* monoclinic CuCd₂GaS₄ in Cm, monoclinic, Zn replacing Ga (ZnGa), 1/4 substitution: DFT (PBEsol) substitutional energy 0.16 eV
* orthorhombic Ta₂RuCo₅ in Cmmm, orthorhombic, Ag replacing Ru (AgRu), 1/4 substitution: hybrid DFT (HSE06) substitutional energy 1.96 eV
* monoclinic Hf₂TiPt₂Ni₂As₄ in Pm, monoclinic, Cu replacing Ni (CuNi) (9-fold site), 1/6 substitution: DFT (PBEsol) substitutional energy 0.90 eV
* Si8Ge3Sn5 in P1, B substituting for Si (site 5 of 8), 1 in 16: PET-OMat-S (machine-learned potential) substitutional energy 0.63 eV
* monoclinic Sr₂AuIn₃ in Cm, monoclinic, Tl replacing In (TlIn) (site 3 of 3), 1/12 substitution: DFT (r2SCAN) substitutional energy 0.32 eV
* cinnabar-type mercury telluride, substitutional scandium impurity at the mercury site, site fraction 1/12: DFT (r2SCAN) (remark: doubtful) substitutional energy -2.03 eV
* orthorhombic BaAu₂P₄ in Fddd, orthorhombic, Pb replacing P (PbP), 1/16 substitution: PET-OMat-S (machine-learned potential) substitutional energy 1.23 eV
* Cu3AsS4 in P-43m, Li substituting for Cu, 1 in 12: DFT (PBEsol) substitutional energy -1.40 eV